| Crystal | Symmetry | Method | Remark | Result |
|---|---|---|---|---|
| Pt8Co2ZnHg | I4/mmm | MACE-MPA-0 (machine-learned potential) | - | elastic modulus C$_{44}$ 69.12 GPa; Poisson's ratio ν$_{H}$ in the Hill approximation 0.359; polycrystalline longitudinal sound velocity 4.130 km s⁻¹; shear sound speed (polycrystalline) 1.939 km s⁻¹; Debye temperature from elastic constants 262.6 K |
| MgTaN2 | R-3m | PET-MAD-S 1.6 (machine-learned potential) | - | elastic modulus C$_{44}$ 112.5 GPa; Poisson's ratio ν$_{H}$ in the Hill approximation 0.239; polycrystalline longitudinal sound velocity 6.652 km s⁻¹; shear sound speed (polycrystalline) 3.897 km s⁻¹; Debye temperature from elastic constants 588.7 K |
| TaRh$_{2}$Ru | P4/mmm, tetragonal | PET-OMat-S (machine-learned potential) | - | elastic modulus C$_{44}$ 177.0 GPa; Poisson's ratio ν$_{H}$ in the Hill approximation 0.277; polycrystalline longitudinal sound velocity 5.623 km s⁻¹; shear sound speed (polycrystalline) 3.123 km s⁻¹; Debye temperature from elastic constants 422.2 K |
| HfWCu$_{4}$ | F$\bar{4}$3m, cubic | PBEsol | - | elastic modulus C$_{44}$ 64.27 GPa; maximum spin magnetic moment on a single atom 0.412 Bohr magnetons; Poisson's ratio ν$_{H}$ in the Hill approximation 0.347; polycrystalline longitudinal sound velocity 4.606 km s⁻¹; shear sound speed (polycrystalline) 2.231 km s⁻¹; Debye temperature from elastic constants 314.5 K |
| BeHg$_{3}$Te$_{4}$ | I$\bar{4}$2m, tetragonal | PBEsol | - | elastic modulus C$_{44}$ 25.14 GPa; Poisson's ratio ν$_{H}$ in the Hill approximation 0.325; polycrystalline longitudinal sound velocity 3.048 km s⁻¹; shear sound speed (polycrystalline) 1.552 km s⁻¹; Debye temperature from elastic constants 165.1 K |
| HfNi$_{4}$Al$_{3}$ | P4/mmm, tetragonal | PET-OMat-S (machine-learned potential) | - | elastic modulus C$_{44}$ 83.85 GPa; Poisson's ratio ν$_{H}$ in the Hill approximation 0.337; polycrystalline longitudinal sound velocity 5.461 km s⁻¹; shear sound speed (polycrystalline) 2.708 km s⁻¹; Debye temperature from elastic constants 383.6 K |
| KClF$_{6}$ | R$\bar{3}$, rhombohedral | SevenNet-l3i5 (machine-learned potential) | doubtful | elastic modulus C$_{44}$ 10.65 GPa; Poisson's ratio ν$_{H}$ in the Hill approximation 0.301; polycrystalline longitudinal sound velocity 3.648 km s⁻¹; shear sound speed (polycrystalline) 1.946 km s⁻¹; Debye temperature from elastic constants 262.9 K |
| ordered HgS$_{0.625}$Te$_{0.375}$ | P3m1, trigonal | PBEsol | - | elastic modulus C$_{44}$ 11.73 GPa; Poisson's ratio ν$_{H}$ in the Hill approximation 0.372; polycrystalline longitudinal sound velocity 2.965 km s⁻¹; shear sound speed (polycrystalline) 1.336 km s⁻¹; Debye temperature from elastic constants 146.8 K |
| Rh2Au3 | I4/mmm | PET-OMat-S (machine-learned potential) | - | elastic modulus C$_{44}$ 62.20 GPa; Poisson's ratio ν$_{H}$ in the Hill approximation 0.388; polycrystalline longitudinal sound velocity 3.712 km s⁻¹; shear sound speed (polycrystalline) 1.587 km s⁻¹; Debye temperature from elastic constants 210.5 K |
| Ta$_{8}$Cu | I4/mmm, tetragonal | PET-OMat-S (machine-learned potential) | - | elastic modulus C$_{44}$ 62.93 GPa; Poisson's ratio ν$_{H}$ in the Hill approximation 0.378; polycrystalline longitudinal sound velocity 3.980 km s⁻¹; shear sound speed (polycrystalline) 1.760 km s⁻¹; Debye temperature from elastic constants 227.1 K |
| SrMgCu$_{2}$Si$_{2}$ | P$\bar{3}$m1, trigonal | PET-OMAD-S (machine-learned potential) | - | elastic modulus C$_{44}$ 38.23 GPa; Poisson's ratio ν$_{H}$ in the Hill approximation 0.224; polycrystalline longitudinal sound velocity 5.375 km s⁻¹; shear sound speed (polycrystalline) 3.207 km s⁻¹; Debye temperature from elastic constants 404.3 K |
| CsRb$_{2}$I$_{3}$ | P$\bar{3}$m1, trigonal | PET-MAD-S 1.6 (machine-learned potential) | - | elastic modulus C$_{44}$ 9.20 GPa; Poisson's ratio ν$_{H}$ in the Hill approximation 0.245; polycrystalline longitudinal sound velocity 2.202 km s⁻¹; shear sound speed (polycrystalline) 1.279 km s⁻¹; Debye temperature from elastic constants 112.4 K |
| MgCdZnTe3 | P63mc | PET-OMAD-S (machine-learned potential) | - | elastic modulus C$_{44}$ 12.51 GPa; Poisson's ratio ν$_{H}$ in the Hill approximation 0.337; polycrystalline longitudinal sound velocity 3.420 km s⁻¹; shear sound speed (polycrystalline) 1.696 km s⁻¹; Debye temperature from elastic constants 178.8 K |
| RbKNaP | P6$_{3}$mc, hexagonal | PET-OMAD-S (machine-learned potential) | - | elastic modulus C$_{44}$ 9.82 GPa; Poisson's ratio ν$_{H}$ in the Hill approximation 0.252; polycrystalline longitudinal sound velocity 3.481 km s⁻¹; shear sound speed (polycrystalline) 2.004 km s⁻¹; Debye temperature from elastic constants 209.8 K |
| Rb$_{2}$In$_{2}$PbSn | P4mm, tetragonal | PBEsol | - | elastic modulus C$_{44}$ 7.18 GPa; Poisson's ratio ν$_{H}$ in the Hill approximation 0.286; polycrystalline longitudinal sound velocity 2.334 km s⁻¹; shear sound speed (polycrystalline) 1.278 km s⁻¹; Debye temperature from elastic constants 129.0 K |
| Pt$_{4}$GaSn | P4/mmm, tetragonal | PBEsol | - | elastic modulus C$_{44}$ 48.42 GPa; isotropically averaged Drude plasma energy 7.542 eV; Drude ħω_p (ab-plane component) 7.400 eV; Drude ħω_p (c-axis component) 7.817 eV; orientationally averaged ρλ figure of merit 9.331 10⁻¹⁶ Ω m²; ρλ figure of merit for basal-plane transport 9.565 10⁻¹⁶ Ω m² |
| Al4PAs2Sb | P-42m | PET-OMat-S (machine-learned potential) | - | elastic modulus C$_{44}$ 47.20 GPa; Poisson's ratio ν$_{H}$ in the Hill approximation 0.262; empirically predicted hardness H$_{V}$ 5.468 GPa; polycrystalline longitudinal sound velocity 5.670 km s⁻¹; shear sound speed (polycrystalline) 3.220 km s⁻¹; Debye temperature from elastic constants 367.5 K |
| Hg$_{5}$MgS$_{4}$Te$_{2}$ | P3m1, trigonal | MACE-MPA-0 (machine-learned potential) | - | elastic modulus C$_{44}$ 11.94 GPa; Poisson's ratio ν$_{H}$ in the Hill approximation 0.352; polycrystalline longitudinal sound velocity 2.992 km s⁻¹; shear sound speed (polycrystalline) 1.431 km s⁻¹; Debye temperature from elastic constants 155.0 K |
| Sc$_{3}$Sb$_{2}$ | R$\bar{3}$m, rhombohedral | PET-OMAD-S (machine-learned potential) | - | elastic modulus C$_{44}$ 42.48 GPa; Poisson's ratio ν$_{H}$ in the Hill approximation 0.240; polycrystalline longitudinal sound velocity 4.413 km s⁻¹; shear sound speed (polycrystalline) 2.581 km s⁻¹; Debye temperature from elastic constants 292.6 K |
| TaNb$_{5}$N$_{6}$ | R32, rhombohedral | SevenNet-l3i5 (machine-learned potential) | - | elastic modulus C$_{44}$ 174.0 GPa; Poisson's ratio ν$_{H}$ in the Hill approximation 0.269; polycrystalline longitudinal sound velocity 8.000 km s⁻¹; shear sound speed (polycrystalline) 4.494 km s⁻¹; Debye temperature from elastic constants 667.9 K |
| TaNi$_{6}$In | P$\bar{6}$m2, hexagonal | PET-OMat-S (machine-learned potential) | - | elastic modulus C$_{44}$ 58.63 GPa; Poisson's ratio ν$_{H}$ in the Hill approximation 0.336; polycrystalline longitudinal sound velocity 5.115 km s⁻¹; shear sound speed (polycrystalline) 2.544 km s⁻¹; Debye temperature from elastic constants 365.6 K |
| Ru$_{3}$GeSi$_{2}$ | P4/mmm, tetragonal | PET-MAD-S 1.6 (machine-learned potential) | - | elastic modulus C$_{44}$ 102.0 GPa; Poisson's ratio ν$_{H}$ in the Hill approximation 0.265; polycrystalline longitudinal sound velocity 6.384 km s⁻¹; shear sound speed (polycrystalline) 3.609 km s⁻¹; Debye temperature from elastic constants 510.8 K |
| VCoAs | P4/nmm, tetragonal | PET-OMat-S (machine-learned potential) | - | elastic modulus C$_{44}$ 31.09 GPa; max. Γ phonon freq. (computed cell) 304.7 cm^-1; Poisson's ratio ν$_{H}$ in the Hill approximation 0.386 |
| Al2PAs | R3m | GFN1-xTB (tight binding) | - | elastic modulus C$_{44}$ 29.42 GPa; Poisson's ratio ν$_{H}$ in the Hill approximation 0.290; empirically predicted hardness H$_{V}$ 5.070 GPa; polycrystalline longitudinal sound velocity 6.056 km s⁻¹; shear sound speed (polycrystalline) 3.294 km s⁻¹; Debye temperature from elastic constants 393.8 K |